* clean monoclinic HfO₂(1̄11) surface, surface Hf atom (bonded to 6 O, and to O of the adsorbate; 1.4 Å below the adsorbate-free surface's top heavy atom; one of 3 alike) beside intact adsorbed dicobalt hexacarbonyl tert-butylacetylene, coverage 0.76 per nm²: r2SCAN ΔSCF on r2SCAN+rVV10 geometries (remark: its lab check passed, but had no case like this; its calibration, in a metal, may not carry over; at best metastable, as a reacted form is lower; less sure, as electrons probably drifted into a level that the hole pulls down; less sure for a transition metal in a compound) core-level Hf 4f7/2 binding energy (from the vacuum level of the adsorbate-free surface, calibrated to one measured line) 21.67 eV